Relaxed structures from a DFT study of Hf on Si's site next to O on N's site in Si3N4 (P63/m); on the N site with 3 Si at a mean 1.73 Å

They can include metastable forms, forms that only their symmetry keeps from distorting, and reference structures, such as a clean host or a free molecule. Many lattices were held, and may come from another functional. Learned potentials proposed many of the starting structures, and made any amorphous part.

A supercell with the defect (1 Hf, 95 N, 1 O and 71 Si atoms, net moment 1 μB), relaxed in HSE06:
168
Lattice="0 -13.173 0 11.4082 -6.5865 0 -3.8027 6.5865 11.6245" pbc="T T T"
N 8.64 -15.364 0.717
Si 5.559 -14.729 0.721
Si 10.028 -14.315 0.713
Hf 2.664 -14.112 0.727
N 5.05 -13.056 0.725
N 1.355 -11.181 0.728
N 8.991 -11.196 0.718
Si -0.222 -10.48 0.726
Si 7.398 -10.517 0.723
N -0.003 -8.763 0.723
N 7.615 -8.804 0.73
N 4.829 -8.732 0.734
Si 1.591 -8.098 0.728
Si 9.213 -8.127 0.728
Si 6.251 -7.752 0.74
N 1.417 -6.37 0.726
N 9.041 -6.396 0.727
N 5.222 -4.736 0.732
Si 3.659 -4.073 0.728
O 4.106 -2.433 0.722
N 0.975 -2.179 0.727
N 10.388 -17.57 2.188
Si 7.864 -15.879 2.182
N 6.29 -15.133 2.199
N 9.984 -13.369 2.159
Si 5.142 -12.019 2.188
Si 2.212 -11.598 2.201
Si 9.824 -11.642 2.172
N 6.585 -11.048 2.161
N 3.814 -10.937 2.178
Si 4.021 -9.233 2.181
N 10.028 -8.57 2.194
N 2.432 -8.539 2.178
N 6.239 -6.818 2.201
Si 9.014 -5.452 2.184
Si 1.378 -5.427 2.181
Si 6.052 -5.107 2.2
N 0.007 -4.391 2.193
N 2.808 -4.416 2.171
N 7.627 -4.411 2.178
Si 0.219 -2.664 2.175
N 2.365 -13.245 2.492
N 8.641 -15.363 3.631
Si 5.398 -14.685 3.636
Si 10.021 -14.314 3.606
N 5.218 -12.967 3.636
N 8.979 -11.204 3.62
Si -0.216 -10.468 3.645
Si 7.389 -10.522 3.623
N -0.009 -8.754 3.623
N 4.823 -8.753 3.639
N 7.605 -8.807 3.639
Si 1.591 -8.104 3.631
Si 9.197 -8.124 3.642
Si 6.238 -7.759 3.65
N 1.42 -6.375 3.629
N 9.026 -6.394 3.64
N 5.187 -4.619 3.625
Si 3.602 -3.908 3.633
N 3.797 -2.182 3.59
N 1.381 -11.096 3.671
N 1.017 -2.202 3.666
Si 2.39 -1.146 3.757
N -1.426 -6.786 5.045
Si 5.178 -12.018 5.091
Si 2.198 -11.641 5.098
N 3.8 -10.98 5.089
N 6.582 -11.002 5.08
Si 4.009 -9.264 5.083
N 2.431 -8.546 5.084
N 6.201 -6.795 5.09
Si 1.381 -5.431 5.082
Si 8.991 -5.437 5.087
Si -1.599 -5.062 5.076
Si 6.015 -5.072 5.087
N -0.004 -4.402 5.098
N 2.788 -4.407 5.079
N 7.604 -4.401 5.073
Si 0.204 -2.689 5.107
Si 7.814 -2.687 5.074
N -1.379 -1.979 5.099
N 6.225 -1.979 5.079
N -1.024 2.182 5.093
N 2.371 -0.198 5.19
N 8.618 -15.363 6.517
N 5.217 -12.972 6.539
N 8.975 -11.188 6.521
Si -0.212 -10.495 6.544
Si 7.391 -10.494 6.531
N -0.006 -8.778 6.532
N 4.819 -8.764 6.533
N 7.602 -8.778 6.543
Si 1.589 -8.105 6.532
Si 9.197 -8.108 6.548
Si -1.395 -7.745 6.476
Si 6.221 -7.743 6.54
N 1.414 -6.381 6.533
N 9.022 -6.38 6.543
N 5.173 -4.617 6.532
Si 3.588 -3.913 6.54
N 3.796 -2.198 6.539
Si 5.39 -1.524 6.536
N 1.373 -11.191 6.563
N 1.015 -2.194 6.565
Si 2.408 -1.162 6.598
N -1.433 -6.785 7.887
Si 5.189 -12.023 7.992
N 3.804 -10.984 7.995
N 6.58 -10.99 7.984
Si 4.016 -9.269 7.982
N 2.427 -8.56 7.986
N 6.184 -6.787 7.984
Si 1.372 -5.433 7.984
Si -1.608 -5.056 7.982
Si 6.01 -5.065 7.984
N -0.007 -4.398 8.001
N 2.781 -4.421 7.99
N 7.602 -4.401 7.973
Si 0.202 -2.683 8.011
Si 7.809 -2.688 7.974
N -1.372 -1.959 7.999
N 6.223 -1.985 7.981
N 2.396 -0.207 8.034
Si -2.419 1.156 7.993
Si 2.213 1.518 8.003
N -1.015 2.182 8.003
Si -1.412 -7.733 9.32
Si 7.389 -10.467 9.431
N 4.839 -8.773 9.426
N 7.597 -8.753 9.447
Si 1.597 -8.099 9.432
Si 6.221 -7.725 9.436
N 1.415 -6.381 9.437
N 5.177 -4.621 9.438
N -2.424 -4.511 9.411
Si 3.586 -3.938 9.448
N 3.801 -2.223 9.447
Si -2.211 -1.517 9.449
Si 5.393 -1.539 9.439
N -2.383 0.212 9.448
N 5.224 0.191 9.439
Si -0.199 2.679 9.448
N -2.786 4.387 9.414
N -0.004 -8.768 9.481
N 1.02 -2.171 9.455
Si 2.433 -1.175 9.462
N 1.387 1.972 9.465
N -1.435 -6.66 10.586
Si 5.212 -12.038 10.895
N 3.825 -10.997 10.894
N 6.585 -10.982 10.889
Si 4.063 -9.291 10.876
N 2.489 -8.545 10.868
N 6.182 -6.783 10.889
Si 1.338 -5.433 10.885
Si 6.022 -5.056 10.889
Si -1.591 -5.012 10.879
N 2.782 -4.463 10.91
N 0.011 -4.352 10.908
N 7.613 -4.39 10.879
Si 7.824 -2.664 10.905
Si 0.217 -2.648 10.91
N -1.371 -1.953 10.904
N 6.224 -1.985 10.885
N 2.436 -0.231 10.904
Si -2.425 1.16 10.896
Si 2.25 1.48 10.889
N -0.995 2.171 10.909
